Relaxed structures from a DFT study of Pt on Ti's site in TiO2 (P42/mnm)

They can include metastable forms and reference structures, such as a clean host or a free molecule. Learned potentials proposed many of the starting structures, and made any amorphous part.

A periodic cell (O96PtTi47), relaxed in HSE06:
144
Lattice="0 9.1924 8.8595 9.1924 0 -8.8595 0 9.1924 -8.8595" pbc="T T T"
O 7.784 7.781 -14.763
O 8.299 5.49 -13.291
Ti 6.939 6.847 -13.273
O 5.49 8.3 -13.291
O 8.301 10.082 -13.279
O 7.79 7.785 -11.813
Ti 4.646 9.181 -11.809
Ti 9.144 9.16 -11.808
O 6.001 10.596 -11.813
O 7.783 12.379 -11.811
Ti 6.957 11.52 -10.35
O 8.299 5.488 -10.332
Ti 6.844 6.852 -10.324
O 5.489 8.297 -10.337
O 3.707 10.084 -10.337
O 8.299 10.085 -10.335
O 5.487 12.895 -10.333
O 8.301 14.679 -10.339
O 7.789 3.184 -8.86
Ti 9.183 4.653 -8.855
O 5.998 6.001 -8.863
O 3.183 7.79 -8.86
O 7.787 7.788 -8.857
Ti 4.586 9.252 -8.856
O 5.999 10.595 -8.855
O 3.185 12.377 -8.854
O 7.791 12.387 -8.866
Ti 4.624 13.762 -8.861
Ti 9.138 13.808 -8.864
Ti 6.847 2.253 -7.398
O 5.487 3.705 -7.384
O 3.705 5.487 -7.381
O 8.298 5.487 -7.386
Ti 2.244 6.854 -7.398
Ti 6.922 6.958 -7.376
O 5.488 8.297 -7.382
O 3.707 10.085 -7.382
O 8.301 10.086 -7.386
Ti 6.871 11.432 -7.37
Ti 2.334 11.559 -7.386
O 5.49 12.898 -7.387
O 8.302 14.679 -7.384
Ti 6.937 16.148 -7.356
O 8.279 0.904 -7.333
O 0.904 8.279 -7.332
O 5.997 1.408 -5.902
O 3.192 3.189 -5.909
O 7.786 3.193 -5.899
Ti 9.152 4.522 -5.905
Ti 4.622 4.65 -5.917
O 1.408 5.996 -5.901
O 6 5.999 -5.906
O 3.195 7.785 -5.898
O 7.787 7.784 -5.911
Ti 4.552 9.118 -5.905
Ti 0.041 9.251 -5.876
O 1.408 10.599 -5.897
O 6.007 10.604 -5.91
O 3.192 12.382 -5.905
O 7.79 12.385 -5.908
Ti 9.189 13.736 -5.909
Ti 4.632 13.837 -5.909
O 6.002 15.191 -5.904
O 3.703 0.893 -4.431
Ti 6.856 2.315 -4.423
O 0.892 3.703 -4.43
O 5.489 3.702 -4.429
O 3.703 5.487 -4.429
O 8.299 5.489 -4.431
Ti 2.279 6.888 -4.423
Ti 6.925 6.861 -4.427
O 0.894 8.297 -4.42
O 5.489 8.3 -4.43
O 3.703 10.086 -4.431
O 8.303 10.084 -4.442
Ti 2.333 11.463 -4.434
Ti 6.863 11.516 -4.435
O 0.893 12.896 -4.431
O 5.491 12.896 -4.433
O 3.706 14.681 -4.433
O 3.195 3.19 -2.958
Ti 0.05 4.583 -2.951
Ti 4.548 4.563 -2.952
O 1.406 5.998 -2.954
O 6.004 6.001 -2.956
O 3.188 7.781 -2.951
O 7.786 7.785 -2.965
Ti 4.667 9.221 -2.956
Ti 9.133 9.156 -2.985
O 1.409 10.598 -2.95
O 5.999 10.599 -2.963
O 3.194 12.386 -2.956
O 7.786 12.389 -2.959
Ti 0.071 13.821 -2.955
O 1.407 15.19 -2.965
O 6.004 15.193 -2.952
O 3.198 16.977 -2.96
Ti 4.541 13.767 -2.944
Ti 2.242 2.251 -1.506
O 0.894 3.704 -1.483
O 3.704 5.487 -1.478
Ti 2.359 6.926 -1.489
Ti 6.828 6.857 -1.475
O 0.894 8.298 -1.472
O 5.489 8.299 -1.484
O 3.706 10.088 -1.475
O 8.288 10.106 -1.529
Ti 2.238 11.458 -1.485
Ti 6.941 11.545 -1.462
O 0.896 12.897 -1.48
O 5.488 12.898 -1.477
O 3.706 14.68 -1.48
Ti 2.34 16.146 -1.461
O 0.914 17.481 -1.53
Pt 0.001 -0.001 -0.001
O 1.404 1.403 -0.001
O 1.405 5.997 0.005
O 6.008 6.008 -0.007
O 3.197 7.789 -0.006
O 7.789 7.789 -0.001
Ti 0.027 9.165 -0.001
Ti 4.546 9.212 -0.003
O 1.405 10.599 -0.004
O 6.009 10.596 -0.001
O 3.192 12.387 0.002
Ti 4.603 13.779 0
O 1.403 15.202 -0.002
O 0.894 3.705 1.481
O 3.706 5.489 1.476
Ti 2.273 6.838 1.489
O 0.896 8.3 1.47
O 5.489 8.3 1.481
O 3.706 10.087 1.471
Ti 2.332 11.547 1.463
O 0.896 12.896 1.476
O 1.413 6.006 2.949
Ti 0.034 9.24 2.946
O 3.195 7.787 2.951
Ti 4.596 9.139 2.95
O 1.408 10.595 2.951
Ti 2.289 6.901 4.424
O 0.896 8.299 4.418
Ti 2.348 11.447 4.412
O 1.412 10.601 5.902

A periodic cell (O96PtTi47, charge -2), relaxed in HSE06:
144
Lattice="0 9.1924 8.8595 9.1924 0 -8.8595 0 9.1924 -8.8595" pbc="T T T"
O 7.779 7.78 -14.752
Ti 9.17 9.185 -14.795
O 8.302 5.488 -13.291
O 5.487 8.302 -13.291
O 8.291 10.085 -13.271
Ti 6.882 11.482 -13.275
O 7.789 7.788 -11.803
Ti 9.142 9.124 -11.838
Ti 4.591 9.193 -11.81
O 6.002 10.596 -11.816
O 7.785 12.378 -11.815
Ti 6.84 6.845 -10.351
Ti 6.968 11.474 -10.353
O 5.495 12.893 -10.354
O 8.3 5.487 -10.333
O 5.485 8.3 -10.334
O 3.72 10.092 -10.341
O 8.293 10.089 -10.332
O 8.297 14.669 -10.342
O 7.793 3.183 -8.86
O 5.998 6 -8.867
O 3.18 7.796 -8.86
O 7.791 7.789 -8.853
Ti 4.624 9.219 -8.856
O 5.999 10.597 -8.857
O 7.789 12.387 -8.864
Ti 4.638 13.747 -8.86
Ti 9.169 13.764 -8.861
Ti 6.853 2.27 -7.398
O 5.491 3.705 -7.389
O 3.703 5.493 -7.388
O 8.302 5.489 -7.387
Ti 2.263 6.865 -7.398
Ti 6.941 6.945 -7.375
O 5.488 8.302 -7.386
O 3.717 10.088 -7.379
O 8.296 10.092 -7.388
Ti 6.908 11.423 -7.366
Ti 2.315 11.513 -7.425
O 5.492 12.89 -7.366
O 8.293 14.665 -7.381
Ti 6.879 16.076 -7.424
O 8.263 0.924 -7.307
O 0.921 8.265 -7.306
O 5.989 1.406 -5.902
O 3.189 3.19 -5.919
O 7.785 3.201 -5.9
Ti 9.146 4.536 -5.904
Ti 4.647 4.669 -5.906
O 1.405 5.99 -5.902
O 5.999 6 -5.92
O 3.2 7.787 -5.9
O 7.787 7.786 -5.918
Ti 4.546 9.146 -5.904
O 1.406 10.6 -5.894
O 6.007 10.602 -5.906
O 3.209 12.401 -5.863
O 7.789 12.384 -5.906
Ti 4.585 13.771 -5.91
Ti 9.185 13.786 -5.906
O 5.979 15.171 -5.866
O 8.301 10.093 -4.45
Ti 2.276 11.461 -4.473
Ti 6.874 16.059 -4.473
O 3.704 0.891 -4.43
Ti 2.329 2.321 -4.39
O 0.89 3.705 -4.43
O 5.496 3.7 -4.448
O 3.701 5.497 -4.449
O 8.307 5.493 -4.431
Ti 2.293 6.888 -4.416
Ti 6.927 6.919 -4.389
O 0.895 8.29 -4.411
O 5.492 8.308 -4.431
O 3.7 10.078 -4.431
Ti 6.88 11.508 -4.442
O 0.885 12.892 -4.431
O 5.493 12.889 -4.414
O 3.696 14.684 -4.413
O 3.214 3.214 -2.996
Ti 0.013 4.596 -2.952
Ti 4.627 4.6 -2.955
O 1.406 6 -2.956
O 5.985 5.984 -2.998
O 3.188 7.781 -2.955
O 7.785 7.787 -2.968
Ti 4.652 9.235 -2.955
O 5.991 10.6 -2.963
O 7.786 12.397 -2.959
Ti 4.519 13.744 -2.955
Ti 0.04 13.834 -2.954
O 1.405 15.185 -2.963
O 3.203 16.981 -2.959
O 1.407 10.599 -2.944
O 3.192 12.387 -2.943
O 6.002 15.195 -2.943
O 8.269 10.123 -1.554
O 0.927 17.464 -1.556
O 0.899 3.721 -1.483
O 3.701 5.496 -1.495
Ti 2.366 6.892 -1.492
O 0.895 8.293 -1.47
O 5.476 8.298 -1.484
O 3.704 10.084 -1.475
Ti 2.245 11.441 -1.489
Ti 6.923 11.539 -1.461
O 0.891 12.897 -1.475
O 5.488 12.895 -1.472
O 3.699 14.682 -1.474
Ti 2.324 16.126 -1.458
Ti 2.308 2.315 -1.438
Ti 6.871 6.879 -1.437
Pt 0 0 -0.001
O 1.505 1.509 -0.001
O 3.244 3.243 0
Ti 0.017 4.636 0.004
O 5.95 5.949 -0.003
O 1.408 5.995 0.003
O 7.685 7.688 -0.001
O 3.199 7.785 -0.005
Ti 0.044 9.146 -0.001
Ti 4.564 9.184 -0.001
O 1.403 10.595 -0.009
O 6.009 10.591 -0.001
O 3.193 12.387 0.005
Ti 4.595 13.781 -0.001
O 1.397 15.205 -0.001
O 0.895 3.717 1.482
O 3.697 5.492 1.493
Ti 2.296 6.842 1.495
O 0.9 8.297 1.467
O 5.472 8.294 1.48
O 3.706 10.086 1.471
Ti 2.344 11.541 1.491
O 0.893 12.9 1.472
O 1.405 10.596 2.94
O 1.411 6.006 2.952
O 3.193 7.788 2.953
Ti 4.594 9.175 2.954
Ti 0.057 9.251 2.978
Ti 2.286 6.9 4.419
O 0.902 8.298 4.409
Ti 0.007 9.223 5.933
O 1.412 10.606 5.89
